Simulation summary

At the r2SCAN ΔSCF on r2SCAN+rVV10 geometries level, a surface O atom (bonded to H and 2 Al, and to Cu of the adsorbate; donating 2 H bonds to O; level with the adsorbate-free surface's top heavy atom) beside the adsorbed product of the step O-H* + [Cu(iPr-amd)]2 → O-Cu2(iPr-amd)* + HiPr-amd (iPr-amd = N,N'-diisopropylacetamidinato) on hydroxylated α-Al2O3(0001), with 15.3 bridging OH per nm² (coverage 0.73 per nm²) (remark: its lab check passed, but had no case like this; the product may have lower forms) shows a core-level O 1s binding energy (from the vacuum level of the adsorbate-free surface, calibrated to one measured line) of 536.03 eV, a core-level O 1s binding-energy shift (relative to the substrate's own line) of 1.79 eV, an initial-state part of the O 1s shift (relative to the substrate's own line) of 1.46 eV and a final-state (screening) part of the O 1s shift (relative to the substrate's own line) of 0.33 eV.

At the HSE06 ΔSCF on r2SCAN+rVV10 geometries level, an O atom (in C10H10LaO3; bonded to O and C; one of 2 alike) of the adsorbed product of the step O-La(C5H5)2* + O3 → O-La(C5H5)(C5H5O3)* (earlier: LaCp3 binds at O-H and loses Cp as CpH) on OH-terminated α-cristobalite SiO2(101) bearing 4.9 single Si–OH groups per square nanometer (at a coverage of 0.61/nm²) (remark: its lab check passed, but had no case like this; the product may have lower forms; less sure, as electrons probably drifted into a level that the hole pulls down) shows a core-level O 1s binding energy (from the vacuum level of the adsorbate-free surface, calibrated to one measured line) of 538.60 eV and a core-level O 1s binding-energy shift (relative to the substrate's own line) of 0.65 eV.

At the HSE06 ΔSCF on r2SCAN+rVV10 geometries level, a surface O atom (bonded to Hf, and to Sn of the adsorbate; accepting an H bond from O; level with the adsorbate-free surface's top heavy atom) beside the adsorbed product of the step O-H* + Sn(NMe2)4 → O-Sn(NMe2)3* + HNMe2 on hydroxylated monoclinic HfO2(-111), with 2.3 terminal OH and 2.3 bridging OH per nm² (coverage 0.76 per nm²) (remark: its lab check passed, but had no case like this; the product may have lower forms) shows a core-level O 1s binding energy (from the vacuum level of the adsorbate-free surface, calibrated to one measured line) of 534.81 eV and a core-level O 1s binding-energy shift (relative to the substrate's own line) of -0.39 eV.

According to PBEsol ΔSCF on r2SCAN+rVV10 geometries, a surface O atom (bonded to Zn, and to Si of the adsorbate; accepting 2 H bonds from O; 0.1 Å above the adsorbate-free surface's top heavy atom) beside the adsorbed product of the step O-H* + SiH2(NEt2)2 → O-SiH2(NEt2)* + HNEt2 on hydroxylated wurtzite ZnO(10-10), with 3.0 terminal OH, 3.0 bridging OH and 3.0 H2O per nm² of surface (at a coverage of 0.75/nm²) (remark: its lab check passed, but had no case like this; the product may have lower forms) has a core-level O 1s binding energy (from the vacuum level of the adsorbate-free surface, calibrated to one measured line) of 535.32 eV and a core-level O 1s binding-energy shift (relative to the substrate's own line) of 0.27 eV.